First-principles data

With DFT-r2SCAN, we obtain for Ni3Ta7O20 (Cmm2, no. 35) a modulus of elasticity in shear of 88 GPa and an E-modulus of 231 GPa.
Calculations on MgPt5Si (P4/mmm, no. 123) with DFT-r2SCAN yield a modulus of elasticity in shear of 85 GPa and an E-modulus of 225 GPa.